formula & space group & system & method & remark & result \\
\hline
Ir(111)-(2×2)-O (θ = 1/4, fcc sites) & - & O atom (bonded to 3 Ir of the surface) of reacted O3 (split into O2 (on Ir) and O (on Ir)), coverage 0.98 per nm² & PBEsol ΔSCF on r2SCAN+rVV10 geometries & other products may be lower & binding energy Eb of the oxygen 1s level with respect to the Fermi energy after calibration to one experimental line 530.44 eV \\
gaseous ZnEtI & - & name: ethyliodozinc & B2GP-PLYP-D3(BJ)//ωB97X-D3(BJ) & - & vertical ionization potential 9.44 eV \\
reactant-side complex (gas-phase insertion, SiH3CH3 + SiH2 → CH3SiH2SiH3) & - & singlet & PW6B95-D3(BJ)//ωB97X-D3(BJ) & not checked against measurements & ΔH(298 K) relative to separated reactants -63.7 kJ mol⁻¹ \\
alpha-quartz SiO2 & P3221, trigonal & boron-for-silicon substitution neighboring interstitial fluorine (B_Si–F_i), charge -1, C1 symmetry, local vibrational mode: the 3rd highest of 4, in a phonon gap & r2SCAN meta-GGA & - & mode kinetic energy fraction on O at 1.37 Å from the defect B atom (higher value of 2 such neighbors) 0.26; mode kinetic energy fraction on the top contributor of 3 nearby Si atoms 0.23; kinetic energy distribution (KED) fraction for the B atom in the defect 0.18; kinetic energy distribution (KED) fraction for the more weakly contributing of 2 O atoms located 1.37 Å from the defect B 0.08; fractional contribution to the kinetic energy of the mode from one oxygen atom located 1.36 Å from the defect boron 0.07; fraction of the mode's kinetic energy on a nearby Si atom (2nd largest contribution among 3 such atoms) 0.07 \\
the reaction Mo(NH)Br3* → MoNBr3* + H* on Mo/N-terminated β-Mo2N(001) & - & - & harmonic transition-state theory on rev-vdW-DF2 & this method missed its lab check on barriers & common logarithm of the rate constant of the back reaction in s⁻¹ per site, at 300 °C and unit coverages 3.0 \\
low-density non-crystalline InGaZnO4 (mass density 5.53 g/cm³) & - & In atom (bonded to 6 O at 2.08 to 2.43 Å), defect-free, quenched sample 3 & HSE06 on r2SCAN geometries & such values missed their lab check, which had only other elements; a learned potential made the glass & ¹¹⁵In C_Q 298 MHz \\
3C-SiC crystal (F-43m) with 1.8×10²¹ indium atoms per cubic centimeter incorporated on 3.7% of its carbon sites & - & periodic array of neutral dopants, at the undoped r2SCAN lattice, no spin-orbit coupling & LAK on r2SCAN geometries & not checked against measurements & theoretical mean energy of the second-lowest minority-spin impurity band in the gap (above the valence band edge) 2.18 eV; theoretical bottom of the second-lowest minority-spin impurity band in the gap (above the valence band edge) 1.90 eV; theoretical top of the second-lowest minority-spin impurity band in the gap (above the valence band edge) 2.59 eV; filling of the second-lowest minority-spin impurity band in the gap 70 %; share on In of the second-lowest minority-spin impurity band in the gap 30 %; 2nd-lowest minority-spin in-gap IB weight on In's neighbors 26 % \\
GaP & - & interstitial hydrogen neighboring interstitial hydrogen (H_i–H_i), in its lowest form at each charge & r2SCAN meta-GGA & not checked against measurements & P_min (q = 0), lowest principal value of the elastic dipole tensor Pij (P > 0 for expansion) 2.8 eV; intermediate eigenvalue of the elastic dipole tensor in charge state 0 (positive for lattice expansion) 3.6 eV; maximum eigenvalue of the elastic dipole tensor Pij for q = 0 (positive = expansive) 3.6 eV \\
bare Ru(0001) surface & - & reaction Ru(acac)2(CO)2 → C12H13O6Ru* + H* (by C-H scission; Ru(acac)2(CO)2 = bis(acetylacetonato)dicarbonylruthenium), 1.57 nm² cell & optB88-vdW//r2SCAN+rVV10 & r2SCAN+rVV10 missed its lab check on barriers & TS energy relative to separated reactants -2.57 eV \\
O3 adsorbed on hydroxylated monoclinic HfO2(001) with 7.6 × 10¹⁴ bridging OH per cm² & - & coverage 0.95 per nm², intact & HSE06-D3//r2SCAN+rVV10 & not checked against measurements & energy of adsorption, negative when adsorption is favorable -0.45 eV \\
reaction Cu(P(CH3)3)(Cp)* → Cu(cyclo[CCHCHCHCH])(P(CH3)3)* + H* on Al-terminated θ-CuAl2(001) & - & - & rev-vdW-DF2 & this method puts whole depositions too far uphill & energy of reaction with all species adsorbed separately -0.17 eV \\
[CrO2Cl(OH)] dissolved in water & - & tetrahedral, singlet & B3LYP-D4/C-PCM with no outer waters & - & length of the Cr–Cl bond 2.151 Å; Cr–O bond length for the oxo ligand 1.560 Å; Cr–OH bond length 1.725 Å \\
isolated Ti⁰–Ba⁰ atom pair & - & lowest electronic state found, head-on collision, by centre-of-mass energy & scalar-relativistic MP2 & not checked against measurements & minimum internuclear distance at a collision energy of 3 eV 1.939 Å; minimum internuclear distance at a collision energy of 100 eV 1.137 Å; minimum internuclear distance at a collision energy of 300 eV 0.871 Å; minimum internuclear distance at a collision energy of 1000 eV 0.614 Å; minimum internuclear distance at a collision energy of 3000 eV 0.4338 Å \\
m-phase HfO2 (P21/c), W dopant at 6.25% of cation sites, compensating cation vacancies at 3.12% of cation sites & - & stress-free, one quasi-random Hf29W2O64 cell & DFT-LDA & - & mean static dielectric constant at fixed strain 18.2; minimum principal value of the static relative permittivity tensor at fixed strain 15.4; intermediate principal clamped static permittivity ε^S 19.1; largest principal static εr at constant strain 20.1 \\
acid hydrolysis of the Si–O bond in the SiO2 cluster model Si(OH)3-OSi(OH)3 by aqueous H3O⁺ & - & 4 further explicit waters, etchant at 1 mol/L, associative path & ωB97M-V/SMD//B3LYP-D4 & this method missed its lab check; a structure keeps a stray imaginary mode; probably too high, as the hydronium must stay beside the bond & ΔE(TS3, H transfer) relative to isolated reactants 11.2 kJ mol⁻¹ \\
elementary step CH2CHO* + * → CHCHO* + H* on W(110) & - & - & rev-vdW-DF2 & - & breaking C-H bond distance at the TS 1.53 Å; magnitude of the imaginary vibrational wavenumber at the saddle point, slab kept rigid 1082 cm⁻¹; q_ads(TS), net Bader charge -1.29 e; ZPE correction to the forward barrier -0.12 eV \\
bare amorphous Al2O3 & - & ligand transfer O* + SiF4 → O-SiF3* + F*, which hands F to a top Al atom (originally bonded to 3 O), 1.11 nm² cell & RPBE//r2SCAN+rVV10 & not checked against measurements; one patch of a glass that a learned potential made; the saddle may be that of another motion & energy barrier from the adsorbed state -0.06 eV; TS energy relative to separated reactants -1.19 eV; activation energy of the reverse reaction 0.14 eV; largest cumulative energy rise between any state and a later one on the reaction pathway 0.00 eV \\
amorphous In-Ga-Zn-O (In:Ga:Zn = 1:2:1) & - & O atom (bonded to 1 In and 3 Zn; 3.19 Å from the defect) at an O vacancy holding one H (charge +1; as H on metal; the missing O was bonded to 1 In, 1 Ga and 1 Zn; nearest metals Ga at 1.7 Å, Zn at 1.9 Å, In at 2.9 Å, Zn at 3.5 Å and Ga at 3.5 Å) & r2SCAN meta-GGA & not checked against measurements; a learned potential made the glass; includes a lasting rearrangement of the glass; without the cell's charged background, about 0.2 eV higher per unit of positive charge; with the core hole its sign may differ & O 1s BE shift (initial state only) vs. mean O BE of the defect-free film 0.09 eV; O 1s binding energy shift in the initial-state approximation, relative to the same atom without the defect 0.01 eV \\
gaseous SnFI2 & - & name: fluorodiiodotin & ωB97X-D3(BJ) & - & Hirshfeld charge of the tin atom 0.44 e; Hirshfeld charge of the fluorine atom -0.30 e; q_Hirshfeld per I atom -0.07 e; integrated spin density on the Sn atom (Hirshfeld partitioning) 0.51; integrated spin density on the F atom (Hirshfeld partitioning) 0.06; Hirshfeld Nα − Nβ for each I atom 0.21 \\
isolated P⁰–Os⁰ atom pair & - & lowest electronic state found, relative to the separate atoms & scalar-relativistic LDA & not checked against measurements & V(r = 0.25 Å) 10533.2 eV; V(r = 0.3 Å) 6717.2 eV; V(r = 0.35 Å) 4499.6 eV; V(r = 0.4 Å) 3122.3 eV; V(r = 0.45 Å) 2209.0 eV; V(r = 0.5 Å) 1588.6 eV \\
the aqueous cleavage of the Sn-O bond of Sn(CH3)(OH)2-OSn(OH)2CH3 (a cluster model of a tin-oxo resist) by acetic acid & - & 3 further explicit waters, etchant at 1 mol/L, a path on which the metal first binds the new group & ωB97M-V/SMD//B3LYP-D4 & this method missed its lab check; the change with temperature is unreliable; rough, as its top isn't a saddle; the metal has fewer neighbors than in many solids, so may react far more easily than its film; the metal may hold too few waters; ωB97M-V's barriers on metals are below measured ones; forms with a further bridge, which can be much lower, were left out & ΔG‡(80 °C, largest rise from reactants or any earlier minimum) 21.6 kJ mol⁻¹; log10 of the per-bond transition state theory rate in s⁻¹ at 80 °C in 1 M etchant 9.7 \\
isolated Li⁰–Se⁰ atom pair & - & lowest electronic state found, head-on collision, by centre-of-mass energy & scalar-relativistic ωB97M-V & not checked against measurements & minimum internuclear distance at a collision energy of 1000 eV 0.2794 Å; minimum internuclear distance at a collision energy of 3000 eV 0.1656 Å \\
GaMe3 adsorbed on fluorinated rutile TiO2(110), with 5.2 terminal F and 5.2 bridging F per nm² & - & coverage 0.87 per nm², intact & HSE06-D3//r2SCAN+rVV10 & not checked against measurements; the program warned about an electronic state; the gap nearly closes, so it's sensitive to the cell and method; depends on the slab's thickness; the surface is metastable, as it has a lower form; at best metastable, as a reacted form is lower in r2SCAN+rVV10 & energy of adsorption, negative when adsorption is favorable -0.45 eV \\
interstitial hydrogen in an amorphous ZrO2 stack between TiN(001) electrodes & - & 1.8 Å from the electrode's outer plane at interface 1, 8.6×10¹³ per cm² & HSE06 hybrid DFT & one site in one model; far spins add noise; not checked against measurements & defect formation energy at the electrode Fermi level, referenced to H2 molecules -0.91 eV \\